Within r2SCAN+rVV10, a 5-layer stack of BN in Ab Bc Cb Bc Cb stacking (sites lettered from the bottom, anions in capitals) (remark: not checked against measurements) is found to have a mean electrostatic potential at layer 5's atoms minus layer 4's (from the bottom) of -26.2 mV and an electron transfer upward from layer 4 to layer 5 of 0.17 ×10¹² cm⁻².